Simulation summary

formula & functional & result \\
\hline
Na3PaF8(001)/SrTiO3(100) heterostructure & r2SCAN+rVV10 with HSE06 band edges & band offset VBM(Na3PaF8) − VBM(SrTiO3) -3.10 eV; band offset CBM(Na3PaF8) − CBM(SrTiO3) -0.129 eV \\
CaSe(100)/AlP(110) heterostructure & r2SCAN+rVV10 with HSE06 band edges & band offset VBM(CaSe) − VBM(AlP) 0.00162 eV; band offset CBM(CaSe) − CBM(AlP) 0.583 eV \\
1L-SrFI/1L-SnS2 & r2SCAN+rVV10 with HSE06 band edges & band offset CBM(SrFI) − CBM(SnS2) 3.14 eV \\
Te(10-10) covered by monoclinic Ga2O3(100) & r2SCAN+rVV10 & ideal work of separation (W_sep) 0.333 J/m²; shortest distance across the interface 3.13 angstrom; potential step due to the interface dipole -0.0714 eV \\